{"compound": "clean Si(001)-2×1, strained by −3.0% in its plane", "system": "reaction N (adatom) + Si (top layer) → N (top layer) + Si (adatom) (incorporation of an adatom), 2.22 nm² cell", "method": "r2SCAN+rVV10", "mean length of the N atom's bonds to the host (as an adatom) [Å]": 1.65, "mean length of the N atom's bonds to the host (in the top layer) [Å]": 1.80}